First-principles data

At the DFT-HSE06 level, the La-Ti pair (LaHf–TiHf) in HfZrO4 in Pc (ordered alloy, lowest-energy configuration for each charge state) (remark: the pair may not be bound; the supercell may bias an open shell's anisotropy; its two charges lie on unlike sites or axes; it may have changed its form; not checked against measurements) shows a defect level E(-2/-3) − E_v, (001) biaxial strain of +2% of 5.199 eV.
At the DFT-HSE06 level, the La-Y pair (LaZr–YZr) in zircon (ZrSiO4) (global-minimum configuration found for each charge state) (remark: the supercell may bias an open shell's anisotropy; it may have changed its form; not checked against measurements) shows a defect level E(0/-1) − E_v, (001) biaxial strain of +2% of 0.408 eV.